Calculated properties

At the r2SCAN level, YRh3H in Pm-3m, #221 shows an intraband plasma energy at the r2SCAN level of 5.72 eV, a r2SCAN square-wire resistivity ρ (w = 8 nm, T = 300 K) of 27.8 μΩ cm, an electrical resistivity due to phonon scattering at 77 K, calculated with Ziman's formula and the r2SCAN functional of 2.30 μΩ cm, a phonon-limited temperature coefficient of resistivity α (r2SCAN, 300 K) of 0.392 % per K, an electron momentum relaxation time at 300 K (Drude model) of 8.0 fs and a maximum-to-minimum directional resistivity ratio from the r²SCAN functional of 1.
According to r2SCAN, Li3PdH3 in P4/nmm, #129 has an intraband plasma energy at the r2SCAN level of 2.62 eV, a r2SCAN square-wire resistivity ρ (w = 8 nm, T = 300 K) of 30.4 μΩ cm, an electrical resistivity due to phonon scattering at 77 K, calculated with Ziman's formula and the r2SCAN functional of 0.99 μΩ cm, a phonon-limited temperature coefficient of resistivity α (r2SCAN, 300 K) of 0.59 % per K, a Drude relaxation time at 300 K (r2SCAN) of 47.0 fs and a resistivity anisotropy ρ_max/ρ_min of 869.41.
At the r2SCAN level, LiPtSb in F-43m, #216 shows an intraband plasma energy at the r2SCAN level of 7.18 eV, a r2SCAN square-wire resistivity ρ (w = 8 nm, T = 300 K) of 23.3 μΩ cm, an electrical resistivity due to phonon scattering at 77 K, calculated with Ziman's formula and the r2SCAN functional of 2.42 μΩ cm, a phonon-limited temperature coefficient of resistivity α (r2SCAN, 300 K) of 0.354 % per K, a Drude relaxation time at 300 K (r2SCAN) of 7.7 fs and a maximum-to-minimum directional resistivity ratio from the r²SCAN functional of 1.
At the r2SCAN level, L21 YPd2In shows an intraband plasma energy at the r2SCAN level of 5.91 eV, a r2SCAN square-wire resistivity ρ (w = 8 nm, T = 300 K) of 32.2 μΩ cm, an electrical resistivity due to phonon scattering at 77 K, calculated with Ziman's formula and the r2SCAN functional of 4.99 μΩ cm, a phonon-limited temperature coefficient of resistivity α (r2SCAN, 300 K) of 0.34 % per K, a Drude relaxation time at 300 K (r2SCAN) of 6.3 fs and a maximum-to-minimum directional resistivity ratio from the r²SCAN functional of 1.
According to r2SCAN, ThSnPo in I4/mmm, #139 has an intraband plasma energy at the r2SCAN level of 2.80 eV, a r2SCAN square-wire resistivity ρ (w = 8 nm, T = 300 K) of 69.9 μΩ cm, an electrical resistivity due to phonon scattering at 77 K, calculated with Ziman's formula and the r2SCAN functional of 5.75 μΩ cm, a phonon-limited temperature coefficient of resistivity α (r2SCAN, 300 K) of 0.35 % per K, a Drude relaxation time at 300 K (r2SCAN) of 21.8 fs and a maximum-to-minimum directional resistivity ratio from the r²SCAN functional of 5.35.
According to r2SCAN, BaMg2Si2 in I4/mmm, #139 has an intraband plasma energy at the r2SCAN level of 1.96 eV, a r2SCAN square-wire resistivity ρ (w = 8 nm, T = 300 K) of 124.5 μΩ cm, an electrical resistivity due to phonon scattering at 77 K, calculated with Ziman's formula and the r2SCAN functional of 8.97 μΩ cm, a temperature coefficient of resistivity (TCR) due to electron-phonon scattering at 300 K of 0.37 % per K, a Drude relaxation time at 300 K (r2SCAN) of 19.6 fs and a maximum-to-minimum directional resistivity ratio from the r²SCAN functional of 1.33.
According to r2SCAN, L12 ytterbium trialuminide has an intraband plasma energy at the r2SCAN level of 4.15 eV, a r2SCAN square-wire resistivity ρ (w = 8 nm, T = 300 K) of 30.2 μΩ cm, an electrical resistivity due to phonon scattering at 77 K, calculated with Ziman's formula and the r2SCAN functional of 1.26 μΩ cm, a phonon-limited temperature coefficient of resistivity α (r2SCAN, 300 K) of 0.38 % per K, an electron momentum relaxation time at 300 K (Drude model) of 29.0 fs and a maximum-to-minimum directional resistivity ratio from the r²SCAN functional of 1.
According to r2SCAN, ThAsS in P4/nmm has an intraband plasma energy at the r2SCAN level of 5.30 eV, a r2SCAN square-wire resistivity ρ (w = 8 nm, T = 300 K) of 40.5 μΩ cm, an electrical resistivity due to phonon scattering at 77 K, calculated with Ziman's formula and the r2SCAN functional of 7.57 μΩ cm, a phonon-limited temperature coefficient of resistivity α (r2SCAN, 300 K) of 0.34 % per K, a Drude relaxation time at 300 K (r2SCAN) of 4.9 fs and a resistivity anisotropy ρ_max/ρ_min of 6.67.
At the r2SCAN level, Li2PdPtH2 in P4/mmm, #123 shows an intraband plasma energy at the r2SCAN level of 7.52 eV, a r2SCAN square-wire resistivity ρ (w = 8 nm, T = 300 K) of 7.1 μΩ cm, an electrical resistivity due to phonon scattering at 77 K, calculated with Ziman's formula and the r2SCAN functional of 0.40 μΩ cm, a phonon-limited temperature coefficient of resistivity α (r2SCAN, 300 K) of 0.515 % per K, a Drude relaxation time at 300 K (r2SCAN) of 26.0 fs and a resistivity anisotropy ρ_max/ρ_min of 1.84.
At the r2SCAN level, half-Heusler magnesium silver antimonide shows an intraband plasma energy at the r2SCAN level of 2.46 eV, a r2SCAN square-wire resistivity ρ (w = 8 nm, T = 300 K) of 82.3 μΩ cm, an electrical resistivity due to phonon scattering at 77 K, calculated with Ziman's formula and the r2SCAN functional of 6.63 μΩ cm, a phonon-limited temperature coefficient of resistivity α (r2SCAN, 300 K) of 0.35 % per K, an electron momentum relaxation time at 300 K (Drude model) of 24.4 fs and a maximum-to-minimum directional resistivity ratio from the r²SCAN functional of 1.
According to r2SCAN, Nb2Te in P4/nmm has an intraband plasma energy at the r2SCAN level of 2.35 eV, a r2SCAN square-wire resistivity ρ (w = 8 nm, T = 300 K) of 164.2 μΩ cm, an electrical resistivity due to phonon scattering at 77 K, calculated with Ziman's formula and the r2SCAN functional of 31.79 μΩ cm, a phonon-limited temperature coefficient of resistivity α (r2SCAN, 300 K) of 0.35 % per K, a Drude relaxation time at 300 K (r2SCAN) of 5.0 fs and a resistivity anisotropy ρ_max/ρ_min of 3.99.
At the r2SCAN level, Y2NS in R-3m shows an intraband plasma energy at the r2SCAN level of 4.50 eV, a r2SCAN square-wire resistivity ρ (w = 8 nm, T = 300 K) of 47.8 μΩ cm, an electrical resistivity due to phonon scattering at 77 K, calculated with Ziman's formula and the r2SCAN functional of 3.10 μΩ cm, a phonon-limited temperature coefficient of resistivity α (r2SCAN, 300 K) of 0.404 % per K, a Drude relaxation time at 300 K (r2SCAN) of 7.7 fs and a maximum-to-minimum directional resistivity ratio from the r²SCAN functional of 1.3.
At the r2SCAN level, Hf2CBi in P6_3/mmc, #194 shows an intraband plasma energy at the r2SCAN level of 5.71 eV, a r2SCAN square-wire resistivity ρ (w = 8 nm, T = 300 K) of 23.5 μΩ cm, an electrical resistivity due to phonon scattering at 77 K, calculated with Ziman's formula and the r2SCAN functional of 3.59 μΩ cm, a phonon-limited temperature coefficient of resistivity α (r2SCAN, 300 K) of 0.36 % per K, a Drude relaxation time at 300 K (r2SCAN) of 8.1 fs and a maximum-to-minimum directional resistivity ratio from the r²SCAN functional of 2.93.
According to r2SCAN, Y3InN in Pm-3m, #221 has an intraband plasma energy at the r2SCAN level of 3.14 eV, a r2SCAN square-wire resistivity ρ (w = 8 nm, T = 300 K) of 54.3 μΩ cm, an electrical resistivity due to phonon scattering at 77 K, calculated with Ziman's formula and the r2SCAN functional of 3.23 μΩ cm, a phonon-limited temperature coefficient of resistivity α (r2SCAN, 300 K) of 0.388 % per K, a Drude relaxation time at 300 K (r2SCAN) of 19.7 fs and a maximum-to-minimum directional resistivity ratio from the r²SCAN functional of 1.
According to r2SCAN, LiRhH2 in R-3m, #166 has an intraband plasma energy at the r2SCAN level of 5.35 eV, a r2SCAN square-wire resistivity ρ (w = 8 nm, T = 300 K) of 19.6 μΩ cm, an electrical resistivity due to phonon scattering at 77 K, calculated with Ziman's formula and the r2SCAN functional of 1.65 μΩ cm, a phonon-limited temperature coefficient of resistivity α (r2SCAN, 300 K) of 0.564 % per K, a Drude relaxation time at 300 K (r2SCAN) of 11.6 fs and a maximum-to-minimum directional resistivity ratio from the r²SCAN functional of 2.54.
According to r2SCAN, LiAu2Bi in Cmcm has an intraband plasma energy at the r2SCAN level of 6.42 eV, a r2SCAN square-wire resistivity ρ (w = 8 nm, T = 300 K) of 29.6 μΩ cm, an electrical resistivity due to phonon scattering at 77 K, calculated with Ziman's formula and the r2SCAN functional of 4.92 μΩ cm, a phonon-limited temperature coefficient of resistivity α (r2SCAN, 300 K) of 0.341 % per K, a Drude relaxation time at 300 K (r2SCAN) of 5.5 fs and a maximum-to-minimum directional resistivity ratio from the r²SCAN functional of 1.56.
According to r2SCAN, NbSiAs in P4/nmm, #129 has an intraband plasma energy at the r2SCAN level of 2.14 eV, a r2SCAN square-wire resistivity ρ (w = 8 nm, T = 300 K) of 82.4 μΩ cm, an electrical resistivity due to phonon scattering at 77 K, calculated with Ziman's formula and the r2SCAN functional of 5.26 μΩ cm, a phonon-limited temperature coefficient of resistivity α (r2SCAN, 300 K) of 0.38 % per K, an electron momentum relaxation time at 300 K (Drude model) of 26.0 fs and a maximum-to-minimum directional resistivity ratio from the r²SCAN functional of 1.38.
At the r2SCAN level, KBa4Zn2Al3Bi in P3m1 shows an intraband plasma energy at the r2SCAN level of 2.12 eV, an electrical resistivity due to phonon scattering at 77 K, calculated with Ziman's formula and the r2SCAN functional of 10.87 μΩ cm, a phonon-limited temperature coefficient of resistivity α (r2SCAN, 300 K) of 0.36 % per K, a Drude relaxation time at 300 K (r2SCAN) of 18.7 fs, a maximum-to-minimum directional resistivity ratio from the r²SCAN functional of 6.74 and a lowest principal value of ρ_e-ph at 300 K from the r2SCAN functional of 41.59 μΩ cm.
At the r2SCAN level, WGe2 (tungsten digermanide) in I4/mmm, #139 shows an intraband plasma energy at the r2SCAN level of 2.84 eV, a r2SCAN square-wire resistivity ρ (w = 8 nm, T = 300 K) of 36.1 μΩ cm, an electrical resistivity due to phonon scattering at 77 K, calculated with Ziman's formula and the r2SCAN functional of 3.99 μΩ cm, a phonon-limited temperature coefficient of resistivity α (r2SCAN, 300 K) of 0.366 % per K, a Drude relaxation time at 300 K (r2SCAN) of 21.9 fs and a maximum-to-minimum directional resistivity ratio from the r²SCAN functional of 1.62.
At the r2SCAN level, HfMoP in P-62m, #189 shows an intraband plasma energy at the r2SCAN level of 2.62 eV, an electrical resistivity due to phonon scattering at 77 K, calculated with Ziman's formula and the r2SCAN functional of 5.49 μΩ cm, a phonon-limited temperature coefficient of resistivity α (r2SCAN, 300 K) of 0.38 % per K, a Drude relaxation time at 300 K (r2SCAN) of 16.3 fs, a resistivity anisotropy ρ_max/ρ_min of 2.47 and a ρ_ph(300 K) along the most conductive axis of 26.35 μΩ cm.
According to r2SCAN, ZrCuSn2 in P4/nmm, #129 has an intraband plasma energy at the r2SCAN level of 4.47 eV, a r2SCAN square-wire resistivity ρ (w = 8 nm, T = 300 K) of 42.8 μΩ cm, an electrical resistivity due to phonon scattering at 77 K, calculated with Ziman's formula and the r2SCAN functional of 5.43 μΩ cm, a phonon-limited temperature coefficient of resistivity α (r2SCAN, 300 K) of 0.35 % per K, a Drude relaxation time at 300 K (r2SCAN) of 8.4 fs and a maximum-to-minimum directional resistivity ratio from the r²SCAN functional of 1.98.
At the r2SCAN level, Sr2Pd2Zn in Immm, #71 shows an intraband plasma energy at the r2SCAN level of 4.68 eV, a r2SCAN square-wire resistivity ρ (w = 8 nm, T = 300 K) of 18.2 μΩ cm, a phonon contribution to the electrical resistivity at 77 K (Ziman formula) of 2.76 μΩ cm, a phonon-limited temperature coefficient of resistivity α (r2SCAN, 300 K) of 0.35 % per K, a Drude relaxation time at 300 K (r2SCAN) of 16.5 fs and a maximum-to-minimum directional resistivity ratio from the r²SCAN functional of 1.98.
According to r2SCAN, LaRhAs in I4_1md, #109 has an intraband plasma energy at the r2SCAN level of 3.04 eV, a r2SCAN square-wire resistivity ρ (w = 8 nm, T = 300 K) of 85.5 μΩ cm, an electrical resistivity due to phonon scattering at 77 K, calculated with Ziman's formula and the r2SCAN functional of 16.69 μΩ cm, a phonon-limited temperature coefficient of resistivity α (r2SCAN, 300 K) of 0.35 % per K, a Drude relaxation time at 300 K (r2SCAN) of 6.3 fs and a maximum-to-minimum directional resistivity ratio from the r²SCAN functional of 1.59.
According to r2SCAN, Li2CuAs in P6_3/mmc, #194 has an intraband plasma energy at the r2SCAN level of 2.14 eV, an electrical resistivity due to phonon scattering at 77 K, calculated with Ziman's formula and the r2SCAN functional of 5.47 μΩ cm, a phonon-limited temperature coefficient of resistivity α (r2SCAN, 300 K) of 0.382 % per K, a Drude relaxation time at 300 K (r2SCAN) of 27.8 fs, a resistivity anisotropy ρ_max/ρ_min of 3.45 and a ρ_ph(300 K) along the most conductive axis of 29.23 μΩ cm.